| crystal | symmetry | system | method | remark | substitution energy E_sub [eV] |
|---|---|---|---|---|---|
| cotunnite HfO2 | Pnma | Ca substituting for Hf, 1 in 16 | MACE-MPA-0 (machine-learned potential) | - | 5.5 |
| Heusler MnCo2Sn | - | Fe_Co, 1 out of 16 | optPBE-vdW | doubtful: it includes the strain energy of another functional's geometry | 0.5 |